Computed values

Formula & Space group & System & Functional & Remark & Result & lab value \\
\hline
Pt$_2$SSe$_2$Te & Pm & biaxial ε$_∥$ = -3.6%, (100) plane & LAK & - & mean density of states in a window of roughly ±0.2 eV centred on E$_F$ 0.132 states/eV per atom & - \\
TaGe & F$\bar{4}$3m & - & RPBE & - & mean density of states in a window of roughly ±0.2 eV centred on E$_F$ 0.848 states/eV per atom; mean magnitude of the group velocity on the Fermi surface 3.707 10⁵ m/s; stiffness matrix element C11 92.06 GPa; stiffness matrix element C12 79.31 GPa; stiffness matrix element C44 -11.09 GPa & - \\
Sn$_2$Si$_2$CGe$_3$ & R3m & under an applied pressure of 3 GPa & LDA & - & mean density of states in a window of roughly ±0.2 eV centred on E$_F$ 0.208 states/eV per atom & - \\
NiAs-type CrTe & - & +1.5% [11$\bar{2}$0]/[0001] shear strain & PBE & - & mean density of states in a window of roughly ±0.2 eV centred on E$_F$ 0.559 states/eV per atom; mean magnitude of the group velocity on the Fermi surface 3.729 10⁵ m/s; spin polarization near E$_F$ 41.84 %; largest local magnetic moment (spin contribution) 3.361 Bohr magnetons; strain energy 0.476 meV per atom; shear stress 0.429 GPa & unstrained CrTe (NiAs type, P63/mmc): ordered moment = 2.45 μB (for Cr) \\
Y$_2$Ni$_3$PCl & R3m & - & PBEsol & - & mean density of states in a window of roughly ±0.2 eV centred on E$_F$ 0.458 states/eV per atom & - \\
CrFeB$_2$ & I4$_1$md & uniaxially strained by +2% along [110] & PBE & - & mean density of states in a window of roughly ±0.2 eV centred on E$_F$ 0.557 states/eV per atom; spin polarization near E$_F$ -17.87 %; largest local magnetic moment (spin contribution) 1.584 Bohr magnetons; strain energy 4.911 meV per atom; σ$_{uniaxial}$ (tensile > 0) 9.435 GPa & - \\
ZrTi$_2$Zn$_2$Sn$_2$ & Fmmm & - & r2SCAN & doubtful: the average over energy may be far from the value at the Fermi level itself, and can even change the other way & mean density of states in a window of roughly ±0.2 eV centred on E$_F$ 0.648 states/eV per atom & - \\
CuGeO2 & P4/nmm & - & PBE & - & mean density of states in a window of roughly ±0.2 eV centred on E$_F$ 0.299 states/eV per atom & - \\
Hg2TeS & R-3m & on the lattice of In2TeS & PBE & - & mean density of states in a window of roughly ±0.2 eV centred on E$_F$ 0.585 states/eV per atom; mean magnitude of the group velocity on the Fermi surface 5.051 10⁵ m/s & - \\
Cd4ZnO5 & R-3m & - & PBEsol & doubtful & mean density of states in a window of roughly ±0.2 eV centred on E$_F$ 0.032 states/eV per atom & - \\
PdGe & P2$_1$3 & - & PBEsol & - & mean density of states in a window of roughly ±0.2 eV centred on E$_F$ 0.323 states/eV per atom & - \\
Hf$_2$Nb$_2$MoC$_5$ & R$\bar{3}$m & - & LDA & - & mean density of states in a window of roughly ±0.2 eV centred on E$_F$ 0.308 states/eV per atom & - \\
WAsF & P$\bar{6}$m2 & - & rev-vdW-DF2 & - & mean density of states in a window of roughly ±0.2 eV centred on E$_F$ 0.909 states/eV per atom & - \\
MnGe$_4$Se$_2$Te$_3$ & I4mm & uniaxially strained by +1% along [001] & PBE & doubtful & mean density of states in a window of roughly ±0.2 eV centred on E$_F$ 0.080 states/eV per atom; spin polarization near E$_F$ 22.89 %; largest local magnetic moment (spin contribution) 4.241 Bohr magnetons; strain energy 0.501 meV per atom & - \\
Hf$_2$RuNi & P4/mmm & under biaxial strain of +2% in the (001) plane, other dimensions fixed & PBE & - & mean density of states in a window of roughly ±0.2 eV centred on E$_F$ 0.719 states/eV per atom; average in-plane stress (tensile positive) 7.401 GPa & - \\
TaMnPb$_2$Si$_2$ & C2/m & - & PBEsol & - & mean density of states in a window of roughly ±0.2 eV centred on E$_F$ 0.590 states/eV per atom; spin polarization near E$_F$ -28.60 %; largest local magnetic moment (spin contribution) 3.575 Bohr magnetons & - \\
Al$_2$PBi & R3m & - & PBE & doubtful & mean density of states in a window of roughly ±0.2 eV centred on E$_F$ 0.049 states/eV per atom & - \\
tetrataenite (NiFe) & - & biaxial ε$_∥$ = -4.5%, (001) plane & PBE & - & mean density of states in a window of roughly ±0.2 eV centred on E$_F$ 0.741 states/eV per atom; mean magnitude of the group velocity on the Fermi surface 4.067 10⁵ m/s; spin polarization near E$_F$ -17.59 %; largest local magnetic moment (spin contribution) 2.346 Bohr magnetons; strain energy 44.85 meV per atom; average in-plane stress (tensile positive) -14.90 GPa & unstrained Fe0.5Ni0.5 (alloy, Fm-3m): ordered moment = 2.54 μB (single crystal, for Fe, 300 K, disordered, neutron scattering) \\
NbNi3 & Pm-3m & at 7.5 GPa & PBE & - & mean density of states in a window of roughly ±0.2 eV centred on E$_F$ 1.559 states/eV per atom; mean magnitude of the group velocity on the Fermi surface 1.628 10⁵ m/s; spin polarization near E$_F$ 41.88 %; largest local magnetic moment (spin contribution) 0.347 Bohr magnetons & - \\
delta-TaN & Fm-3m & - & PBE & - & mean density of states in a window of roughly ±0.2 eV centred on E$_F$ 0.383 states/eV per atom; ΔE (vs. P$\bar{6}$2m phase) 334.5 meV per atom & - \\
YFe$_2$CoH$_6$ & Amm2 & at the lattice parameters of YV$_2$CoH$_6$ & LDA & - & mean density of states in a window of roughly ±0.2 eV centred on E$_F$ 0.629 states/eV per atom; spin polarization near E$_F$ -47.59 %; largest local magnetic moment (spin contribution) 2.194 Bohr magnetons & - \\
ZrTaNbN$_3$ & Imm2 & uniaxially strained by +0.5% along [100] & rev-vdW-DF2 & - & mean density of states in a window of roughly ±0.2 eV centred on E$_F$ 0.379 states/eV per atom & - \\
Cs$_2$BaHfS$_4$ & P$\bar{3}$m1 & - & WC & - & mean density of states in a window of roughly ±0.2 eV centred on E$_F$ 0.838 states/eV per atom & - \\
PtPdCo2Ge4 & Pm & - & r2SCAN & - & mean density of states in a window of roughly ±0.2 eV centred on E$_F$ 0.253 states/eV per atom & - \\